First-principles data

When a regular Si-Si bond with added NH (charge 0; 0.8 Å into the Si from the interface; nearest its centre are N at 0.0 Å, H at 1.0 Å and Si at 1.7 Å) in a stack of (001) silicon with a nitrided SiO$_{2}$ dielectric is calculated with PBEsol on HSE06 geometries (remark: atoms' shifts narrowly missed their lab check; one small model of the interface), the initial-state Si 2p BE with the defect minus that without it, for one atom 4.0 Å from the defect center is 0.03 eV, the initial-state O 1s BE with the defect minus that without it, for one atom 4.0 Å from the defect center is 0.05 eV, the initial-state N 1s BE with the defect minus that without it, for one atom 4.2 Å from the defect center is 0.01 eV, the initial-state Si 2p BE with the defect minus that without it, for one atom 4.2 Å from the defect center is 0.01 eV and the initial-state O 1s BE with the defect minus that without it, for one atom 4.2 Å from the defect center is -0.02 eV.